First-principles data

## ordered Sc₀.₆In₀.₄N (#166)
DFT-PBE results
static k value: 50.6

## BaCd₂P₂ (#164), +0.5% biaxial strain in the (11-20) plane
DFT-PBE results
remark: doubtful
static k value: 24.2

## GaBNP (#160)
PBE+D3(BJ) results
remark: doubtful
static k value: 10.4

## wurtzite boron nitride, -0.8% biaxial strain in the (10-10) plane
r2SCAN+D3(BJ)-ATM results
static k value: 6.7
expt.: unstrained BN (phase not stated): static permittivity = 4 (ceramic, 298 to 373 K, at 10 MHz)